Simulation summary

With TASK, we obtain for a regular As-As bond with added N near the interface of Al2O3 on As-terminated In0.5Ga0.5As(001) (1.2 Å into the In0.5Ga0.5As from interface 1, the upper As-terminated (001) face of In0.5Ga0.5As against Al2O3) (remark: one site in one model; includes a wider rearrangement of the stack; the same calculation in HSE06 missed its lab check) an Et − Ev (+1/-1), In0.5Ga0.5As of 0.05 eV. With DD-r2SCAN + one-dimensional multiphonon theory with HSE06 coupling, we obtain for W on Hf's site next to a vacancy of O in monoclinic HfO2 (P21/c) (on the O site with 4 Hf neighbours at a mean 2.20 Å, net spin 2 μB at charge +2 and 1 μB at charge +1, in a metastable form at charge +2) (remark: other routes probably dominate; such values missed their lab check badly, and real capture can be far faster) a direct multiphonon-emission cross section for conduction-band electron capture at 300 K, q = +2 of 6.6e-23 cm².